Calculated properties

* a-InGaZnO4 model prepared by cooling at 3 K/ps, O atom (bonded to 2 In and 2 Zn; 2.79 Å from the defect) at an O vacancy holding two H (charge 0; as two H on metals; the missing O was bonded to 2 In and 2 Zn; nearest metals In at 2.0 Å, Zn at 2.0 Å, Zn at 2.2 Å, In at 2.7 Å and Ga at 3.3 Å): r2SCAN (remark: not checked against measurements; a learned potential made the glass; with the core hole its sign may differ) O 1s binding energy shift in the initial-state approximation, relative to the O mean in the pristine film 0.21 eV, initial-state oxygen 1s core-electron binding energy minus that of the same atom without the defect 0.13 eV
* amorphous In-Ga-Zn-O (In:Ga:Zn = 2:1:2), O atom (bonded to 2 In, 1 Ga and 1 Zn; 3.93 Å from the defect) at an O vacancy (charge +2; the missing O was bonded to 2 In and 1 Zn; nearest metals In at 2.3 Å, Zn at 2.6 Å, Zn at 2.8 Å, In at 2.9 Å and Zn at 3.2 Å): r2SCAN (remark: not checked against measurements; a learned potential made the glass; without the cell's charged background, about 0.2 eV higher per unit of positive charge; with the core hole its sign may differ) O 1s binding energy shift in the initial-state approximation, relative to the O mean in the pristine film 0.24 eV, initial-state oxygen 1s core-electron binding energy minus that of the same atom without the defect -0.24 eV
* amorphous In-Ga-Zn-O (In:Ga:Zn = 1:3:6), O atom (bonded to 1 In, 1 Ga and 2 Zn; 2.56 Å from the defect) at an O vacancy with one H 2.9 Å away (charge -1; as H on metal; the missing O was bonded to 1 Ga and 2 Zn; the metals nearest to the vacant site are Ga at 1.5 Å, Zn at 1.7 Å, Zn at 1.8 Å, Zn at 2.7 Å and Ga at 3.3 Å): r2SCAN (remark: not checked against measurements; a learned potential made the glass; metals trap two of the electrons, and in HSE06 such forms are almost never as stable as charge +1; without the cell's charged background, about 0.2 eV higher per unit of positive charge; with the core hole its sign may differ) O 1s binding energy shift in the initial-state approximation, relative to the O mean in the pristine film 0.16 eV, initial-state oxygen 1s core-electron binding energy minus that of the same atom without the defect -0.40 eV
* a-InGaO (In:Ga = 2:1), O atom (bonded to 3 In and 1 Ga; 3.77 Å from the defect) at an O vacancy holding one H (charge +1; as H on metal; the missing O was bonded to 2 In and 1 Ga; nearest metals In at 1.9 Å, Ga at 2.0 Å, In at 2.5 Å, In at 3.4 Å and In at 3.4 Å): r2SCAN (remark: not checked against measurements; a learned potential made the glass; without the cell's charged background, about 0.2 eV higher per unit of positive charge; with the core hole its sign may differ) O 1s binding energy shift in the initial-state approximation, relative to the O mean in the pristine film -0.32 eV, initial-state oxygen 1s core-electron binding energy minus that of the same atom without the defect 0.17 eV
* a-InGaO (In:Ga = 1:5), O atom (bonded to 2 In and 1 Ga; 3.49 Å from the defect) at interstitial H (charge -1; as a hydroxyl; nearest metals Ga at 2.4 Å, In at 2.6 Å, Ga at 2.7 Å, Ga at 2.9 Å and Ga at 2.9 Å): r2SCAN (remark: not checked against measurements; a learned potential made the glass; metals trap two of the electrons, and in HSE06 such forms are almost never as stable as charge +1; without the cell's charged background, about 0.2 eV higher per unit of positive charge; with the core hole its sign may differ) O 1s binding energy shift in the initial-state approximation, relative to the O mean in the pristine film 0.17 eV, initial-state oxygen 1s core-electron binding energy minus that of the same atom without the defect 0.10 eV
* a-GaZnO (Ga:Zn = 5:1), O atom (bonded to 2 Ga and 1 Zn; 3.98 Å from the defect) at interstitial H (charge -1; as H on metal; nearest metals Zn at 1.7 Å, Ga at 1.7 Å, Zn at 2.5 Å, Ga at 2.9 Å and Ga at 3.1 Å): r2SCAN (remark: not checked against measurements; a learned potential made the glass; usually not the lowest form at this charge; without the cell's charged background, about 0.2 eV higher per unit of positive charge; with the core hole its sign may differ) O 1s binding energy shift in the initial-state approximation, relative to the O mean in the pristine film 0.08 eV, initial-state oxygen 1s core-electron binding energy minus that of the same atom without the defect 0.04 eV
* amorphous In-Ga-Zn-O (In:Ga:Zn = 1:4:1), O atom (bonded to 3 Ga; 3.63 Å from the defect) at an O vacancy holding one H (charge +1; as H on metal; the missing O was bonded to 2 Ga; nearest metals Ga at 1.8 Å, Ga at 2.4 Å, Zn at 2.7 Å, Ga at 2.9 Å and Zn at 3.0 Å): r2SCAN (remark: not checked against measurements; a learned potential made the glass; without the cell's charged background, about 0.2 eV higher per unit of positive charge; with the core hole its sign may differ) O 1s binding energy shift in the initial-state approximation, relative to the O mean in the pristine film 0.04 eV, initial-state oxygen 1s core-electron binding energy minus that of the same atom without the defect 0.03 eV
* amorphous In-Ga-Zn-O (In:Ga:Zn = 2:3:1), O atom (bonded to 4 In; 3.87 Å from the defect) at an O vacancy (charge +2; the missing O was bonded to 2 In, 1 Ga and 1 Zn; nearest metals In at 2.0 Å, Zn at 2.0 Å, In at 2.4 Å, Ga at 2.6 Å and Ga at 3.6 Å): r2SCAN (remark: not checked against measurements; a learned potential made the glass; without the cell's charged background, about 0.2 eV higher per unit of positive charge; with the core hole its sign may differ) O 1s binding energy shift in the initial-state approximation, relative to the O mean in the pristine film 0.02 eV, initial-state oxygen 1s core-electron binding energy minus that of the same atom without the defect -0.20 eV